First-principles data

1. TiNiSnS3, arsenic atom occupying a tin lattice site in a sheet, 1 of 6 replaced: LDA (remark: doubtful) workfunction 4.7 eV
2. ZrMo2Se4Te2 (space group No. 8), 2D sheet, 1L: rVV10 (remark: doubtful) workfunction 5.0 eV
3. TaNbNi (space group No. 70), (100) facet, 6.3 Å slab: r²SCAN+SOC workfunction 4.3 eV
4. CaZrP (space group No. 129), (100) facet, 6.2 Å slab: MGGAC workfunction 3.6 eV
5. YNi2Zn4 (space group No. 136), (001) facet, 6.0 Å slab: LDA workfunction 3.8 eV
6. ScZr2Bi (space group No. 63), (001) facet, 6.4 Å slab: HSE06 workfunction 3.6 eV
7. ordered ZrIn0.5Al0.5 (space group No. 119), (100) facet, 6.2 Å slab: LDA workfunction 4.0 eV
8. Cu7Al6 (space group R-3m), (10-11) surface, 4.1 Å film: SOGGA workfunction 4.4 eV
9. Sn2Te3 (space group R-3m), sheet, 3 layers: r²SCAN+rVV10 workfunction 4.9 eV
10. NbIrCuAl (space group No. 216), (110) facet, 8.7 Å slab: PBEsol workfunction 4.5 eV
11. Hf5CoZn4 (space group No. 123), (110) facet, 6.8 Å slab: LDA workfunction 4.0 eV
12. Hf2AlB6 (space group No. 191), (10-10) facet, 9.2 Å slab: r²SCAN+SOC workfunction 4.3 eV
13. Mg4RhNi (space group No. 123), (110) facet, 6.6 Å slab: r2SCAN workfunction 3.9 eV
14. Mg3YCu3, thin (0001)-oriented layer, thickness ≈ 9 Å, indices referred to the ordered cell, Li substituted for the outermost Mg: PBEsol workfunction 3.3 eV
15. LaScAgGa, (110) film, about 13 Å thick, with Sn for the outermost Ga: MS-PBEl workfunction 3.1 eV
16. Ti2In5 (space group No. 127), (100) facet, 9.9 Å slab: LDA workfunction 3.8 eV
17. ordered Hf0.25Zr0.75Sb0.5P0.5 (space group No. 156), (11-20) facet, 3.8 Å slab: r2SCAN (remark: doubtful) workfunction 4.6 eV
18. TiPt (space group No. 123), (110) facet, 5.9 Å slab: r2SCAN workfunction 4.4 eV
19. VCo5 (space group No. 65), (100) facet, 8.7 Å slab: PBEsol (remark: doubtful) workfunction 4.7 eV
20. Mn3Ni2 (space group P4/mmm), (101) surface, 10.8 Å film: r2SCAN workfunction 3.8 eV
21. YScAgCu (space group No. 216), (110) facet, 7.2 Å slab: HSE06 workfunction 3.3 eV
22. Nb3VGa2C2 (space group No. 156), (11-20) facet, 7.7 Å slab: r²SCAN+D3(BJ) workfunction 3.6 eV
23. Rb2LiAs (space group No. 63), (010) facet, 12.3 Å slab: rMS-RPBEl (remark: doubtful) workfunction 2.3 eV
24. ordered Ta0.75Nb0.25P (space group No. 44), (100) facet, 4.9 Å slab: HSE06 workfunction 4.4 eV